Calculated properties

Calculations on an O atom (bonded to 2 In and 1 Zn; 2.87 Å from the defect) at an O vacancy holding one H (charge +1; as H on metal; the missing O was bonded to 1 In, 1 Ga and 2 Zn; nearest metals Ga at 1.9 Å, Zn at 2.4 Å, Zn at 2.5 Å, In at 2.8 Å and Ga at 3.3 Å) in a-InGaZnO4 model prepared by cooling at 270 K/ps with HSE06 on r²SCAN geometries (remark: such values missed their lab check; a learned potential made the glass) yield a NQCC C_Q for ¹⁷O of 4.53 MHz.